Simulation summary

With DFT-HSE06, we obtain for K4SnSb2F14 in P-1 an electronic permittivity of 2.18, a refractive index of 1.48, a birefringence of 0.047, a reflectance below the gap of 0.037 and an electronic polarisability of 23.0 Å³ per formula unit.
With DFT-r2SCAN, we obtain for rhombohedral Zr3O in R-3c, #167 an electron phonon coupling lambda of 0.22, a three lowest branches share of lambda of 24 %, a superconducting temperature of 0.00 K, a superconducting temperature anisotropic of 0.00 K, a Sommerfeld coefficient with phonon enhancement of 3.7 mJ/(K² mol of formula units) and a states of both spins at Fermi level of 0.32 per eV per atom.
With r2SCAN+SOC, we obtain for negative charge carriers (e⁻) in cubic SrY2O4 in Fd-3m, #227 a highest power factor over relaxation time (300 K) of 4.8 ×10¹⁰ W/(m K² s), a highest power factor over relaxation time (600 K) of 17 ×10¹⁰ W/(m K² s) and a highest power factor over relaxation time (900 K) of 34 ×10¹⁰ W/(m K² s).
With r2SCAN+rVV10, we obtain for monoclinic Tl4ThTe4 in C2/m, #12 a mean on site force constant (Tl) of 27 N/m, a mean on site force constant (Th) of 127 N/m and a mean on site force constant (Te) of 66 N/m.
Calculations on alpha-NaTiO(PO4) (T = 300 K) with DFT-r2SCAN yield a cubic forces at classical thermal displacements percent of harmonic of 14, a four phonon percent of heat carrying phonons scattering of 14 and a tunnelling percent of conductivity of 28.
With HSE06+SOC, we obtain for ZrS2 in R-3m a undoped Seebeck coefficient (900 K) of -147 μV/K.
Calculations on hexagonal Rb2Se2 in P-62m, #189 with r2SCAN+SOC (remark: The undoped crystal's own electrons and holes change the coefficient by 10 μV/K or more up to 10¹⁹ per cm³ at 900 K, and the second set's often at heavier doping and lower temperature too. Those values hang on the gap, and on giving electrons and holes the same relaxation time. r2SCAN usually makes a gap too narrow. HSE06 gives these bands a gap of 1.74 eV) yield a undoped Seebeck coefficient with scattering by density of states (600 K) of -940 μV/K and a undoped Seebeck coefficient with scattering by density of states (900 K) of -660 μV/K.
With HSE06+SOC, we obtain for NaLi5Sn4 in R3m a undoped conductivity over relaxation time (a, 300 K) of 180 ×10¹⁸ per Ω m s, a undoped conductivity over relaxation time (a, 600 K) of 180 ×10¹⁸ per Ω m s, a undoped conductivity over relaxation time (a, 900 K) of 190 ×10¹⁸ per Ω m s, a undoped conductivity over relaxation time (c, 300 K) of 140 ×10¹⁸ per Ω m s, a undoped conductivity over relaxation time (c, 600 K) of 130 ×10¹⁸ per Ω m s and a undoped conductivity over relaxation time (c, 900 K) of 130 ×10¹⁸ per Ω m s.
With r2SCAN+rVV10, we obtain for monoclinic AlCl3 in C2/m, #12 an energy of formation of -1.86 eV/atom. In the lab, it shows a formation enthalpy of -706 kJ/mol (298 K).
With r2SCAN+SOC, we obtain for negative charge carriers (e⁻) in rhombohedral Ca3GeN3 in R-3, #148 (remark: The undoped crystal's own electrons and holes change the coefficient by 10 μV/K or more up to 10¹⁹ per cm³ at 900 K, and the second set's often at heavier doping and lower temperature too. Those values hang on the gap, and on giving electrons and holes the same relaxation time. r2SCAN usually makes a gap too narrow. HSE06 gives these bands a gap of 1.26 eV) a Seebeck coefficient at 900 K (doping 1e+18 per cm³) of -270 μV/K, a Seebeck coefficient at 900 K (doping 1e+19 per cm³) of -397 μV/K, a Seebeck coefficient at 900 K (doping 1e+20 per cm³) of -225 μV/K and a Seebeck coefficient at 900 K (doping 1e+21 per cm³) of -67 μV/K.
Calculations on orthorhombic BaSiO3 in P2_12_12_1, #19 with DFT-r2SCAN yield an elastic constant (C44) of 20.0 GPa, an elastic constant (C55) of 29.8 GPa and an elastic constant (C66) of 47.5 GPa.
Calculations on Zr12InAl3 in P4/mmm with DFT-r2SCAN yield a resistivity at 300 K (a) of 43 μΩ cm and a resistivity at 300 K (c) of 48 μΩ cm.